Calculated properties

With transition-state theory on RPBE//r²SCAN+rVV10, we obtain for the etch step (*Ge)GeH2Cl + H(g) → *Ge• + GeH3Cl(g) (H• breaking the last Ge-Ge back bond) on Ge(111), with one H on each top Ge atom (1.25 nm² cell) (remark: r2SCAN+rVV10 missed its lab check on barriers; semilocal DFT tends to lower or remove radicals' barriers) a base-10 logarithm of the forward rate per unoccupied site in s⁻¹, from the gas at 1 Torr, 25 °C of 1.8, a base-10 logarithm of the forward rate per unoccupied site in s⁻¹, from the gas at 1 Torr, 250 °C of 3.3 and a base-10 logarithm of the forward rate per unoccupied site in s⁻¹, from the gas at 1 Torr, 600 °C of 4.1.
With transition-state theory on HSE06-D3(BJ)//r²SCAN+rVV10, we obtain for the reaction Ta-O-H* + SiCl4 → Ta-O-SiCl3* + HCl (next cycle's ligand exchange; following O-H* + TaCl5 → O-TaCl4* + HCl and then O-TaCl4* + H2O → O-TaCl3(OH)* + HCl and then O-TaCl3(OH)* + H2O → O-TaCl2(OH)2* + HCl and then O-TaCl2(OH)2* + H2O → O-TaCl(OH)3* + HCl and then O-TaCl(OH)3* + H2O → O-Ta(OH)4* + HCl; the grafted Ta is bonded to one O and one OH of the surface) on hydroxylated α-cristobalite SiO₂(101) (single silanols, 4.9 OH/nm²) (computational cell spanning 1.63 nm^2) (remark: r2SCAN+rVV10 missed its lab check on barriers) a log10 of the gas-surface reaction rate per available site (s⁻¹) at a reactant partial pressure of 1 Torr and 100 °C of 0.9, a log10 of the gas-surface reaction rate per available site (s⁻¹) at a reactant partial pressure of 1 Torr and 200 °C of 0.9, a log10 of the gas-surface reaction rate per available site (s⁻¹) at a reactant partial pressure of 1 Torr and 300 °C of 1.0, a log10 of the gas-surface reaction rate per available site (s⁻¹) at a reactant partial pressure of 1 Torr and 400 °C of 1.0, a base-10 log of the elementary-step rate constant, in s⁻¹, from the adsorbed initial state at 100 °C of 5.4 and a base-10 log of the elementary-step rate constant, in s⁻¹, from the adsorbed initial state at 200 °C of 7.1.
Calculations on the etch step CH2F2(g) → CH2F (on 1 Al and 1 O) + F (on 1 Al) (CH2F2 breaking its C-F bond) on bare α-Al2O3(1-102) (1.22 nm² cell) with transition-state theory on RPBE//r²SCAN+rVV10 (remark: not checked against measurements) yield a log10 of the forward rate per vacant site (s⁻¹) from the gas at a reactant partial pressure of 1 Torr and 250 °C of -11.1 and a log10 of the forward rate per vacant site (s⁻¹) from the gas at a reactant partial pressure of 1 Torr and 600 °C of -5.9.
With transition-state theory on ωB97M-V//r²SCAN+rVV10, we obtain for the reaction N-H* + SiCl4 → N-SiCl3* + HCl (first ligand exchange) on beta-Si₃N₄ (0001) surface, 6.0 NH₂/nm² + 6.0 NH/nm² (1.50 nm² simulation cell) (remark: r2SCAN+rVV10 missed its lab check on barriers; a lower path may exist) a log10 of the rate in s⁻¹ per unoccupied site for gas-phase reactant at 1 Torr crossing the barrier at 100 °C of 2.6, a log10 of the rate in s⁻¹ per unoccupied site for gas-phase reactant at 1 Torr crossing the barrier at 200 °C of 2.2, a log10 of the rate in s⁻¹ per unoccupied site for gas-phase reactant at 1 Torr crossing the barrier at 300 °C of 2.0 and a log10 of the rate in s⁻¹ per unoccupied site for gas-phase reactant at 1 Torr crossing the barrier at 400 °C of 1.9.
Calculations on the etch step (*C)3Si• + CHF3(g) → (*C)3SiF + CHF2(g) (the dangling bond taking F from CHF3) on H-terminated 4H-SiC(0001) (one H per surface Si atom) (lateral cell size: 0.98 nm²) with transition-state theory on HSE06-D3(BJ)//r²SCAN+rVV10 with a CCSD(T) cluster correction (remark: this method missed its lab check on barriers; on the hexagonally stacked one of this polytype's two terraces; semilocal DFT tends to lower or remove radicals' barriers) yield a log10 of the forward rate per vacant site (s⁻¹) from the gas at a reactant partial pressure of 1 Torr and 25 °C of -19.3, a log10 of the forward rate per vacant site (s⁻¹) from the gas at a reactant partial pressure of 1 Torr and 250 °C of -9.8, a log10 of the forward rate per vacant site (s⁻¹) from the gas at a reactant partial pressure of 1 Torr and 600 °C of -4.4 and a log base 10 of the per-second reaction rate constant of the adsorbed species at 25 °C of -10.8.
With transition-state theory on r²SCAN+rVV10, we obtain for the ligand transfer F* + Si(CH3)4 → CH3* + SiF(CH3)3, which hands CH3 to a top Y atom (originally bonded to 8 F) on (010) YF₃ (in-plane supercell area: 1.66 nm2) (remark: this method missed its lab check on barriers) a base-10 logarithm of the forward rate per unoccupied site in s⁻¹, from the gas at 1 Torr, 150 °C of -22.0, a base-10 logarithm of the forward rate per unoccupied site in s⁻¹, from the gas at 1 Torr, 250 °C of -17.7, a base-10 logarithm of the forward rate per unoccupied site in s⁻¹, from the gas at 1 Torr, 350 °C of -14.8, a log10 of the kinetic constant in s⁻¹ for the adsorbed molecule passing over the barrier at 150 °C of -15.5, a log10 of the kinetic constant in s⁻¹ for the adsorbed molecule passing over the barrier at 250 °C of -10.4 and a log10 of the kinetic constant in s⁻¹ for the adsorbed molecule passing over the barrier at 350 °C of -6.9.
With transition-state theory on HSE06-D3(BJ)//r²SCAN+rVV10 with a CCSD(T) cluster correction, we obtain for the etch step (*Si)2(*SiCl)SiCl + Cl(g) → (*Si)(*SiCl)SiCl2 + *Si• (Cl• breaking the Si-Si back bond; biaxially strained by +2%) on (2×1)-reconstructed Si(100) carrying one Cl on every dimer atom (in-plane supercell area: 1.23 nm2) (remark: this method missed its lab check on barriers; a barrierless path may exist; semilocal DFT tends to lower or remove radicals' barriers; the saddle may be that of another motion; without the halogen atom's spin-orbit coupling) a base-10 logarithm of the forward rate per unoccupied site in s⁻¹, from the gas at 1 Torr, 25 °C of 3.5, a base-10 logarithm of the forward rate per unoccupied site in s⁻¹, from the gas at 1 Torr, 250 °C of 3.7 and a base-10 logarithm of the forward rate per unoccupied site in s⁻¹, from the gas at 1 Torr, 600 °C of 3.9.
Calculations on the reaction H2O(g) + C2H5* → OH* + C2H6(g) (exchange with a surface group; the molecule's H atom bonds to the surface group's C atom, and the rest of the molecule stays on the surface) at a surface In atom on otherwise H-covered InN(0001) (H on three top atoms in four, a neighbouring In bears H, 1.30 nm² cell) with transition-state theory on ωB97M-V//r²SCAN+rVV10 (remark: not checked against measurements) yield a log10 of the rate in s⁻¹ per unoccupied site for gas-phase reactant at 1 Torr crossing the barrier at 400 °C of 3.5, a log10 of the rate in s⁻¹ per unoccupied site for gas-phase reactant at 1 Torr crossing the barrier at 550 °C of 3.4, a log10 of the rate in s⁻¹ per unoccupied site for gas-phase reactant at 1 Torr crossing the barrier at 700 °C of 3.3, a log10[k(400 °C)/s⁻¹], starting from the adsorbed state of 5.5, a log10[k(550 °C)/s⁻¹], starting from the adsorbed state of 6.8 and a log10[k(700 °C)/s⁻¹], starting from the adsorbed state of 7.7.
With transition-state theory on rev-vdW-DF2//r²SCAN+rVV10, we obtain for the reaction O-Hf(C5H5)(NMe2)2* + H2O → O-Hf(C5H5)(NMe2)(OH)* + HNMe2 (co-reactant's ligand exchange; following O-H* + HfCp(NMe2)3 → O-Hf(C5H5)(NMe2)2* + HNMe2; the grafted Hf is bonded to two O of the surface) on amorphous InGaZnO₄ with 6.9 OH/nm² (1.16 nm² simulation cell) (remark: r2SCAN+rVV10 missed its lab check on barriers; a higher saddle may lie on the way; a lower path may exist; one patch of a glass that a learned potential made; the products lie above the transition state; the saddle may be that of another motion) a log10 of the rate in s⁻¹ per unoccupied site for gas-phase reactant at 1 Torr crossing the barrier at 100 °C of 4.7, a log10 of the rate in s⁻¹ per unoccupied site for gas-phase reactant at 1 Torr crossing the barrier at 200 °C of 4.4, a log10 of the rate in s⁻¹ per unoccupied site for gas-phase reactant at 1 Torr crossing the barrier at 300 °C of 4.2, a log10 of the rate in s⁻¹ per unoccupied site for gas-phase reactant at 1 Torr crossing the barrier at 400 °C of 4.1, a log10[k(100 °C)/s⁻¹], starting from the adsorbed state of 4.8 and a log10[k(200 °C)/s⁻¹], starting from the adsorbed state of 6.8.
With transition-state theory on HSE06-D3(BJ)//r²SCAN+rVV10, we obtain for the reaction Sb(CH3)3(g) → Sb(CH3)2* + CH3* (dissociative adsorption; Sb(CH3)2 goes to the Sb atom and CH3 to the In atom) at two bonded surface atoms (bare In and bare Sb) on clean InSb (110) (1.80 nm² simulation cell) (remark: r2SCAN+rVV10 missed its lab check on barriers) a log10 of the rate in s⁻¹ per unoccupied site for gas-phase reactant at 1 Torr crossing the barrier at 300 °C of -6.1, a log10 of the rate in s⁻¹ per unoccupied site for gas-phase reactant at 1 Torr crossing the barrier at 400 °C of -5.1, a log10 of the rate in s⁻¹ per unoccupied site for gas-phase reactant at 1 Torr crossing the barrier at 500 °C of -4.4, a log10[k(300 °C)/s⁻¹], starting from the adsorbed state of -4.5, a log10[k(400 °C)/s⁻¹], starting from the adsorbed state of -2.0 and a log10[k(500 °C)/s⁻¹], starting from the adsorbed state of -0.2.
With transition-state theory on HSE06-D3(BJ)//r²SCAN+rVV10, we obtain for the reaction NH3(g) → NH2* + H* (dissociative adsorption) at the two atoms of one dimer (bare C and bare C) on otherwise H-covered diamond(001)-2×1 (1.01 nm² cell) (remark: r2SCAN+rVV10 missed its lab check on barriers) a log10 of the rate in s⁻¹ per unoccupied site for gas-phase reactant at 1 Torr crossing the barrier at 700 °C of 0.2, a log10 of the rate in s⁻¹ per unoccupied site for gas-phase reactant at 1 Torr crossing the barrier at 900 °C of 0.7 and a log10 of the rate in s⁻¹ per unoccupied site for gas-phase reactant at 1 Torr crossing the barrier at 1100 °C of 1.1.
Calculations on the etch step H(g) → H (on its neighbour Si), with the surface's Si-Si parted (the first reaction of H• near the Si-Si back bond of (*GeCl)(*Si)2SiCl) on Si₀.₅Ge₀.₅(100)-2×1 capped with one Cl per dimer atom (near the site: one Si atom starts bonded to Si at 2.36, Si at 2.36, Si at 2.39, Ge at 2.41 Å, 1.22 nm² cell) with transition-state theory on r²SCAN+rVV10 (remark: this method missed its lab check on barriers; another bond may react more easily; one random arrangement of the alloy; semilocal DFT tends to lower or remove radicals' barriers; the saddle may be that of another motion) yield a base-10 logarithm of the forward rate per unoccupied site in s⁻¹, from the gas at 1 Torr, 250 °C of 5.6 and a base-10 logarithm of the forward rate per unoccupied site in s⁻¹, from the gas at 1 Torr, 600 °C of 5.5.